At the HISS level, an O vacancy with 2 N in place of 2 O beside it near the interface of amorphous Al2O3 on amorphous InGaZnO4 (1.2 Å into the amorphous Al2O3 from interface 1) (remark: one site in one model; a metastable level in HSE06; the defect moves or rebonds away from this site; includes a wider rearrangement of the stack; an unsure charge correction; the same calculation in HSE06 missed its lab check) shows a (+4/+3) charge transition level above the VBM of amorphous InGaZnO4 of 2.22 eV.

At the hybrid DFT (HSE06) level, an O vacancy with 2 N in place of 2 O beside it near the interface of amorphous SiO2 on amorphous InGaZnO4 (model 2) (1.3 Å into the amorphous InGaZnO4 from interface 2) (remark: one site in one model; the glass itself may hold the carrier; the defect moves or rebonds away from this site; includes a wider rearrangement of the stack; an unsure charge correction; this method missed its lab check) shows a (+5/0) charge transition level above the VBM of amorphous InGaZnO4 of 1.88 eV.